crystal & symmetry & method & result \\
\hline
Rb2LiHgF6 & Fm-3m & r²SCAN & spin polarisation of the current, negative for the minority spin -100 %; lowest plasma frequency of any direction 1.04 eV; highest plasma frequency of any direction 1.04 eV; resistivity times mean free path 58.7 10⁻¹⁶ Ω m²; resistivity times mean free path, along the best axis 58.7 10⁻¹⁶ Ω m²; resistivity times mean free path, along the worst axis 58.7 10⁻¹⁶ Ω m² \\
tetragonal TiGa3 & I4/mmm & r²SCAN & spin polarisation of the current, negative for the minority spin 0.00 %; lowest plasma frequency of any direction 3.14 eV; highest plasma frequency of any direction 4.74 eV; resistivity times mean free path 18.5 10⁻¹⁶ Ω m²; resistivity times mean free path, along the best axis 15.3 10⁻¹⁶ Ω m²; resistivity times mean free path, along the worst axis 31.8 10⁻¹⁶ Ω m² \\
tetragonal K3SrHf2W2O12 & P-4m2 & r2SCAN+rVV10 & spin polarisation of the current, negative for the minority spin 0.00 %; root-mean-square Fermi velocity 4.51 10⁵ m/s; lowest plasma frequency of any direction 2.71 eV; resistivity times mean free path 30.1 10⁻¹⁶ Ω m²; resistivity times mean free path, along the best axis 30.0 10⁻¹⁶ Ω m²; resistivity times mean free path, along the worst axis 30.2 10⁻¹⁶ Ω m² \\
orthorhombic Cu3SeS2 & Imm2 & r²SCAN & spin polarisation of the current, negative for the minority spin 0.00 %; lowest plasma frequency of any direction 4.63 eV; highest plasma frequency of any direction 5.55 eV; resistivity times mean free path 9.5 10⁻¹⁶ Ω m²; resistivity times mean free path, along the best axis 8.3 10⁻¹⁶ Ω m²; resistivity times mean free path, along the worst axis 11.1 10⁻¹⁶ Ω m² \\
rhombohedral Zn2GaAl & R-3m & r2SCAN+rVV10 & spin polarisation of the current, negative for the minority spin 0.00 %; root-mean-square Fermi velocity 13.16 10⁵ m/s; lowest plasma frequency of any direction 9.43 eV; resistivity times mean free path 7.5 10⁻¹⁶ Ω m²; resistivity times mean free path, along the best axis 7.4 10⁻¹⁶ Ω m²; resistivity times mean free path, along the worst axis 7.6 10⁻¹⁶ Ω m² \\
orthorhombic HfGeSi & Cmcm & r2SCAN+rVV10 & spin polarisation of the current, negative for the minority spin 0.00 %; root-mean-square Fermi velocity 6.05 10⁵ m/s; lowest plasma frequency of any direction 2.17 eV; resistivity times mean free path 26.8 10⁻¹⁶ Ω m²; resistivity times mean free path, along the best axis 21.1 10⁻¹⁶ Ω m²; resistivity times mean free path, along the worst axis 56.3 10⁻¹⁶ Ω m² \\
trigonal Y4SbTe3 & P-3m1 & r²SCAN & spin polarisation of the current, negative for the minority spin 0.00 %; lowest plasma frequency of any direction 2.02 eV; highest plasma frequency of any direction 3.26 eV; resistivity times mean free path 29.5 10⁻¹⁶ Ω m²; resistivity times mean free path, along the best axis 24.9 10⁻¹⁶ Ω m²; resistivity times mean free path, along the worst axis 47.0 10⁻¹⁶ Ω m² \\
hexagonal Cu5Si3 & P6_3/mcm & r²SCAN & spin polarisation of the current, negative for the minority spin 0.00 %; lowest plasma frequency of any direction 4.30 eV; highest plasma frequency of any direction 4.97 eV; resistivity times mean free path 14.2 10⁻¹⁶ Ω m²; resistivity times mean free path, along the best axis 12.0 10⁻¹⁶ Ω m²; resistivity times mean free path, along the worst axis 15.6 10⁻¹⁶ Ω m² \\